DFT results

## N2Zr3 (space group R-3c)
DFT (LDA) results
remark: doubtful: it includes the strain energy of another functional's geometry
E_form: -1.83 eV atom⁻¹

## Cs2RbTlF4 (space group P2/m)
SCAN results
remark: doubtful: it includes the strain energy of another functional's geometry
E_form: -2.60 eV atom⁻¹

## SnAgIn (space group P4/nmm)
DFT-r2SCAN results
E_form: 0.10 eV atom⁻¹

## BiOS2Sc (space group Ima2)
DFT-r2SCAN results
E_form: -1.66 eV atom⁻¹

## YRh2NiB (space group P4/mmm)
DFT (LDA) results
E_form: -0.73 eV atom⁻¹

## GaAuBi2 (space group R3m)
vdW-DF results
E_form: 0.16 eV atom⁻¹

## LiIr (space group P-6m2)
vdW-DF results
E_form: -0.29 eV atom⁻¹

## GeLi2S2Se2Sn (space group Cm)
SevenNet-l3i5 (machine-learned potential) results
E_form: -0.73 eV atom⁻¹

## Co2PbRhY2 (space group C2/m)
vdW-DF-cx results
remark: doubtful: it includes the strain energy of another functional's geometry
E_form: -0.26 eV atom⁻¹

## Pd2RhSn (space group P4/mmm)
r2SCAN+rVV10 results
E_form: -0.39 eV atom⁻¹

## CsO4RbSc2 (space group P-6m2)
MACE-MPA-0 (machine-learned potential) results
E_form: -2.72 eV atom⁻¹

## ordered LaIn0.5Al0.5 (space group Fm-3m)
rMS-RPBEl results
E_form: -0.45 eV atom⁻¹

## NbO10TaV2 (space group Amm2)
DFT (LDA) results
E_form: -2.75 eV atom⁻¹

## IrRh2Ti3 (space group P4/mmm)
PET-OMat-S (machine-learned potential) results
E_form: -0.78 eV atom⁻¹

## Ca2Ge2NiRu (space group P-4m2)
DFT-r2SCAN results
E_form: -0.57 eV atom⁻¹

## CaI6In2Pb (space group R3)
DFT-r2SCAN results
E_form: -1.10 eV atom⁻¹

## V2GeO (space group R3m)
DFT (LDA) results
E_form: -1.14 eV atom⁻¹

## LiBaInSb2 (space group I-4m2)
MACE-MPA-0 (machine-learned potential) results
E_form: -0.65 eV atom⁻¹

## N4TiW3 (space group Pm)
DFT-HSE06 results
remark: doubtful: it includes the strain energy of another functional's geometry
E_form: -0.41 eV atom⁻¹

## NiB4 (space group R-3m)
DFT-HSE06 results
E_form: -0.04 eV atom⁻¹

## CoFeO3 (space group R3c)
DFT-HSE06 results
E_form: -1.50 eV atom⁻¹

## Al2GaN6Sc3 (space group P-3m1)
DFT-PBEsol results
E_form: -1.47 eV atom⁻¹

## Zr3SeS2 (space group R32)
DFT-r2SCAN results
E_form: -1.76 eV atom⁻¹

## ordered MgSe0.5Te0.5 (space group P4/mmm)
rev-vdW-DF2 results
E_form: -0.93 eV atom⁻¹

## C3MoTiW (space group P-6)
RPA@PBEsol results
remark: doubtful: it includes the strain energy of another functional's geometry
E_form: -0.12 eV atom⁻¹

## CdCoS2 (space group P-4m2)
RPA@PBEsol results
remark: not the ground state; doubtful: it includes the strain energy of another functional's geometry
E_form: -0.27 eV atom⁻¹

## GeInS3 (space group C2/m)
HSE06+D3(BJ) results
E_form: -0.57 eV atom⁻¹

## AgZnVO4 (space group I-4)
r2SCAN+rVV10 results
E_form: -1.79 eV atom⁻¹

## ordered Ga0.5Al0.5Te (space group Pnma)
PET-OMat-S (machine-learned potential) results
E_form: -0.32 eV atom⁻¹

## Cu3PY (space group P4mm)
PBEsol+SOC results
remark: doubtful: it includes the strain energy of another functional's geometry
E_form: -0.54 eV atom⁻¹

## ordered Zr0.5Ti0.5Fe2 (space group F-43m)
r2SCAN+rVV10 results
remark: doubtful
E_form: -0.22 eV atom⁻¹

## Bi2Sr2Zn (space group Cmc21)
PET-OMat-S (machine-learned potential) results
E_form: -0.67 eV atom⁻¹